α-aluminium oxide (space group R$\bar{3}$c), carbon–carbon complex (CO–CO), charge +1, spin 1/2, about C1 symmetry, nucleus: Al with 5 O at 1.86 to 1.97 Å and 1 C at 2.04 Å, 2.78 Å from the atom with the most spin by DD-PBE0 on HSE06 geometries (remark: the isotropic part lacks core polarization) => isotropic ²⁷Al HFCC 109 MHz, b(²⁷Al) = (A$_{∥}$ − A$_{iso}$)/2 7.63 MHz